{"formula": "the reaction N2H4* + I* → NH2NH* + HI* on Mo(321)", "xc": "rev-vdW-DF2", "remark": "not checked against measurements", "reaction energy (each species adsorbed separately) [eV]": 1.33}